First-principles data

When Rh2In3 (P-3m1) (at 8 GPa) is calculated with DFT (r2SCAN) (remark: without LO-TO splitting), the highest phonon wavenumber at q = 0 (without LO–TO splitting) is 220 cm⁻¹.
We ran DFT (PBEsol) on YHfPtPd (F-43m) (remark: without LO-TO splitting) and found that its highest phonon wavenumber at q = 0 (without LO–TO splitting) is 180 cm⁻¹.
When Hf4GaSi (I422) is calculated with DFT (PBEsol) (remark: without LO-TO splitting), the highest phonon wavenumber at q = 0 (without LO–TO splitting) is 315 cm⁻¹.
We ran DFT (r2SCAN) on CoAuCu (P3m1) (+1% biaxial strain in the (11-20) plane) (remark: without LO-TO splitting) and found that its highest phonon wavenumber at q = 0 (without LO–TO splitting) is 230 cm⁻¹.
We ran MACE-MPA-0 (machine-learned potential) on Au₃AlGa₂O₆ (C2/m) (on the lattice of Ag3AlGa2O6) (remark: without LO-TO splitting) and found that its highest phonon wavenumber at q = 0 (without LO–TO splitting) is 565 cm⁻¹.
We ran r2SCAN+D3(BJ) on WRe₂S₅Te (P3m1) (on the lattice of WTa2S5Te) (remark: without LO-TO splitting) and found that its highest phonon wavenumber at q = 0 (without LO–TO splitting) is 414 cm⁻¹.
We ran DFT (r2SCAN) on K₂RbTlI₄ (P2/m) (remark: without LO-TO splitting) and found that its highest phonon wavenumber at q = 0 (without LO–TO splitting) is 116 cm⁻¹.
When CdCN2 (R-3m) (+1% biaxial strain in the (0001) plane, other dimensions held) is calculated with DFT (r2SCAN) (remark: without LO-TO splitting), the highest phonon wavenumber at q = 0 (without LO–TO splitting) is 2026 cm⁻¹.